Computed values

Task: estimate the LAK result for In4PAs3 [Cm].
Answer: V/N 29 Å^3/atom